The (110) face of Pt5Ge2 in C2/c (9.9 Å slab) was studied in HSE06 hybrid DFT, where its density of states within about 0.2 eV of the Fermi level equals 0.389 states/eV per atom.

Cu2Hf in P6/mmm was studied in optB86b-vdW, where its density of states within about 0.2 eV of the Fermi level equals 0.477 states/eV per atom and its mean Fermi velocity equals 4.534 10⁵ m/s.

Within OFR2, Ru5WSc4 in P4/mmm is found to have a density of states within about 0.2 eV of the Fermi level of 0.595 states/eV per atom.

The (10-10) face of Ga2CuTi6 in P-62m (12.6 Å slab) was studied in HSEsol, where its density of states within about 0.2 eV of the Fermi level equals 0.753 states/eV per atom.

Within r2SCAN+SOC, the (001) face of Ga2ZnSr in Cmcm (10.1 Å slab) is found to have a density of states within about 0.2 eV of the Fermi level of 0.640 states/eV per atom.

Within r2SCAN meta-GGA, the (110) face of CuAgAuPd in P4mm (4.0 Å slab) (remark: doubtful) is found to have a density of states within about 0.2 eV of the Fermi level of 0.320 states/eV per atom.

The (10-10) face of PtPdGe in P6_3mc (3.5 Å slab) was studied in r2SCAN meta-GGA, where its density of states within about 0.2 eV of the Fermi level equals 0.355 states/eV per atom.

Within GGA-PBEsol, the (100) surface of Zr2FeSi2 in P4/mbm (6.1 Å film) is found to have a density of states within about 0.2 eV of the Fermi level of 0.845 states/eV per atom.

Within HISS, SrLa2Sn2 in P4/mbm is found to have a density of states within about 0.2 eV of the Fermi level of 0.352 states/eV per atom.

The (101) face of Sn2Cu4Sr in I4/mcm (14.0 Å slab) was studied in rev-vdW-DF2, where its density of states within about 0.2 eV of the Fermi level equals 0.363 states/eV per atom.

The (100) surface of NiAl2 in C2/m (12.8 Å film) was studied in DFT-LDA (remark: doubtful), where its density of states within about 0.2 eV of the Fermi level equals 0.537 states/eV per atom.

A (001) film of PdIn (about 10 Å thick, with Al for the outermost In) was studied in HSE12s, where its density of states within about 0.2 eV of the Fermi level equals 0.225 states/eV per atom.

The (110) face of Ir5Mo4V in P4/mmm (5.8 Å slab) was studied in r2SCAN meta-GGA, where its density of states within about 0.2 eV of the Fermi level equals 1.020 states/eV per atom.

Within r2SCAN meta-GGA, the (10-10) face of Bi2AuSb in R-3m (3.7 Å slab) (remark: doubtful) is found to have a density of states within about 0.2 eV of the Fermi level of 0.430 states/eV per atom.

RhMnTe in F-43m was studied in HSE06 hybrid DFT, where its density of states within about 0.2 eV of the Fermi level equals 0.327 states/eV per atom, its spin polarisation near the Fermi level equals 51.24 % and its largest spin moment on one atom equals 4.316 μB.

Within HSE06 hybrid DFT, the (100) face of Ag3Hf in P4/nmm (6.4 Å slab) is found to have a density of states within about 0.2 eV of the Fermi level of 0.512 states/eV per atom.